| crystal | space group | method | net magnetization [μB/atom] |
|---|---|---|---|
| V3CoNi2Si3 | Amm2 | PBEsol | 0.00 |
| Fe3GaO6 | R-3m, no. 166 | r2SCAN+U | 0.00 |
| ScZn2Ga | P3m1, no. 156 | r2SCAN | 0.00 |
| Ge5Se4S | Cm, no. 8 | r2SCAN+rVV10 | 0.00 |
| FePtInO5 | R3m, no. 160 | r2SCAN+U | 0.00 |
| Sc8N5 | R-3m, no. 166 | r2SCAN | 0.00 |
| Mn4IrSi3N8 | P-4 | r2SCAN | 0.06 |
| Tl2HgO2 | C2/m, no. 12 | r2SCANh | 0.00 |